DFT (r2SCAN) predicts that LaPd2Zn10 in Fmmm has a DOS(E<sub>F</sub>) of 0.46 per eV per atom.
DFT (r2SCAN) predicts that Ba<sub>2</sub>Pt<sub>4</sub>Zn<sub>3</sub>Ga in P-4m2 has a DOS(E<sub>F</sub>) of 0.42 per eV per atom.